Calculated properties

Task: estimate the DFT-PBE result for TiNbAlC (space group P-6m2) ((0001)-plane biaxial strain: +0.5%).
Answer: density of states within about 0.2 eV of the Fermi level 0.348 states/eV per atom

Task: estimate the DFT-PBE result for Sr2ZrRuO6 (space group P4/mmm) (pressurized to 4 GPa) (remark: doubtful).
Answer: density of states within about 0.2 eV of the Fermi level 0.296 states/eV per atom and largest spin moment on one atom 1.330 μB

Q: What does DFT (r2SCAN) give for Cd2Mg2S3Te (space group Pmmm) (pressurized to 2 GPa)?
A: The density of states within about 0.2 eV of the Fermi level is 0.055 states/eV per atom.

Task: estimate the r2SCAN+rVV10 result for Cu2NCl (space group P-4m2).
Answer: density of states within about 0.2 eV of the Fermi level 0.439 states/eV per atom and mean Fermi velocity 3.613 10⁵ m/s

Task: estimate the vdW-DF-cx result for LiZr2S4 (space group C2/m) ((100) plane strained biaxially by -3.6%, remaining dimensions unchanged).
Answer: density of states within about 0.2 eV of the Fermi level 0.288 states/eV per atom

Task: estimate the DFT-PBE result for MnCoPdNi (space group Pmmm) ((100)-plane biaxial strain: -2%).
Answer: density of states within about 0.2 eV of the Fermi level 1.053 states/eV per atom, mean Fermi velocity 2.685 10⁵ m/s, spin polarisation near the Fermi level -43.10 %, largest spin moment on one atom 3.355 μB, energy relative to the unstrained cell 6.563 meV/atom and mean in-plane stress, positive in tension -4.033 GPa

Task: estimate the vdW-DF-C09 result for Ir2PtRuSi4 (space group Pm).
Answer: density of states within about 0.2 eV of the Fermi level 0.339 states/eV per atom

Task: estimate the RPBE result for NiAl2 (space group Immm).
Answer: density of states within about 0.2 eV of the Fermi level 0.274 states/eV per atom and mean Fermi velocity 7.599 10⁵ m/s

Task: estimate the optB88-vdW result for Nb4W3Mo (space group Pm).
Answer: density of states within about 0.2 eV of the Fermi level 0.611 states/eV per atom

Q: What does DFT-PBEsol give for CuIn2Sn2 (space group C2/c) ((100) plane strained biaxially by +1%, remaining dimensions unchanged)?
A: The density of states within about 0.2 eV of the Fermi level is 0.418 states/eV per atom and the mean in-plane stress, positive in tension is 1.246 GPa.

Task: estimate the DFT-PBE result for Li2OsFeN6 (space group R-3) (pressurized to 16 GPa).
Answer: density of states within about 0.2 eV of the Fermi level 0.565 states/eV per atom, spin polarisation near the Fermi level 9.12 % and largest spin moment on one atom 0.268 μB

Task: estimate the DFT-PBE result for PbFe2SnO6 (space group P4/mmm) (pressurized to 1.5 GPa).
Answer: density of states within about 0.2 eV of the Fermi level 0.368 states/eV per atom, spin polarisation near the Fermi level 4.15 % and largest spin moment on one atom 2.823 μB

Task: estimate the DFT-PBE result for hcp Au (space group P63/mmc) ((11-20)-plane biaxial strain: -1.6%).
Answer: density of states within about 0.2 eV of the Fermi level 0.317 states/eV per atom, mean Fermi velocity 12.09 10⁵ m/s and mean in-plane stress, positive in tension -1.449 GPa

Q: What does DFT-PBE give for CuInTe2 (space group R-3m)?
A: The density of states within about 0.2 eV of the Fermi level is 0.595 states/eV per atom and the mean Fermi velocity is 6.558 10⁵ m/s.

Task: estimate the optB88-vdW result for cubic perovskite LaTiO3 ((001)-plane biaxial strain: -2.4%).
Answer: density of states within about 0.2 eV of the Fermi level 0.408 states/eV per atom and mean in-plane stress, positive in tension -9.631 GPa

Q: What does DFT (r2SCAN) give for HfTiSi2 (space group P21/m)?
A: The density of states within about 0.2 eV of the Fermi level is 0.255 states/eV per atom.

Q: What does r2SCAN+D4 give for NaCl-type GdBi (remark: doubtful)?
A: The density of states within about 0.2 eV of the Fermi level is 0.096 states/eV per atom and the spin polarisation near the Fermi level is 49.55 %.

Q: What does DFT-PBE give for L12 NiPd3?
A: The density of states within about 0.2 eV of the Fermi level is 1.726 states/eV per atom, the mean Fermi velocity is 2.664 10⁵ m/s, the spin polarisation near the Fermi level is -53.14 % and the largest spin moment on one atom is 0.807 μB.

Task: estimate the r2SCAN+SOC result for Sn5Bi3 (space group R3m).
Answer: density of states within about 0.2 eV of the Fermi level 0.462 states/eV per atom

Task: estimate the DFT-PBEsol result for NiSi2 (space group Fm-3m) ((110)-plane biaxial strain: -0.8%).
Answer: density of states within about 0.2 eV of the Fermi level 0.293 states/eV per atom, mean Fermi velocity 6.551 10⁵ m/s, energy relative to the unstrained cell 1.260 meV/atom and mean in-plane stress, positive in tension -2.068 GPa

Task: estimate the DFT-PBEsol result for La2FeP2Se (space group P-6m2).
Answer: density of states within about 0.2 eV of the Fermi level 0.637 states/eV per atom, spin polarisation near the Fermi level -99.50 % and largest spin moment on one atom 3.250 μB

Task: estimate the SCAN result for Zr3InN4 (space group Pm-3m).
Answer: density of states within about 0.2 eV of the Fermi level 0.278 states/eV per atom

Q: What does DFT (LDA) give for TiPt2Se6 (space group P-3m1) (+1.2% uniaxial strain along [1-100])?
A: The density of states within about 0.2 eV of the Fermi level is 0.268 states/eV per atom.

Q: What does DFT (LDA) give for Fe2AgCo (space group Cmmm) (cell parameters taken from Fe2RhCo)?
A: The density of states within about 0.2 eV of the Fermi level is 0.763 states/eV per atom, the spin polarisation near the Fermi level is -49.52 % and the largest spin moment on one atom is 2.547 μB.

Q: What does DFT (r2SCAN) give for ZrCuSi2 (space group P4/nmm) (-2% biaxial strain in the (001) plane)?
A: The density of states within about 0.2 eV of the Fermi level is 0.340 states/eV per atom, the energy relative to the unstrained cell is 10.04 meV/atom and the mean in-plane stress, positive in tension is -5.361 GPa.

Task: estimate the DFT-PBEsol result for A15 Nb3Ga (space group Pm-3n).
Answer: density of states within about 0.2 eV of the Fermi level 1.491 states/eV per atom

Q: What does DFT (r2SCAN) give for Ti2SiGe (space group Pmma)?
A: The density of states within about 0.2 eV of the Fermi level is 0.376 states/eV per atom.

Task: estimate the DFT-PBE result for β′-AgZn (space group Pm-3m) ((001)-plane biaxial strain: -1%).
Answer: density of states within about 0.2 eV of the Fermi level 0.249 states/eV per atom, mean Fermi velocity 14.04 10⁵ m/s, energy relative to the unstrained cell 1.151 meV/atom and mean in-plane stress, positive in tension -1.028 GPa

Q: What does revTPSS give for PdPtSbNa (space group P3m1) (cell parameters taken from PdPtSbBi)?
A: The density of states within about 0.2 eV of the Fermi level is 0.553 states/eV per atom and the mean Fermi velocity is 4.879 10⁵ m/s.

Q: What does revPBE give for C2Si3 (space group Cm) (uniaxial [100] strain of -1.2%)?
A: The density of states within about 0.2 eV of the Fermi level is 0.120 states/eV per atom.

Q: What does DFT-PBE give for FeCo2Mn (space group Pmmm)?
A: The density of states within about 0.2 eV of the Fermi level is 1.255 states/eV per atom, the mean Fermi velocity is 2.643 10⁵ m/s, the spin polarisation near the Fermi level is 30.78 % and the largest spin moment on one atom is 1.865 μB.

Task: estimate the DFT-PBE result for InAlNAs (space group R3m) (cell parameters taken from InGaNAs).
Answer: density of states within about 0.2 eV of the Fermi level 0.101 states/eV per atom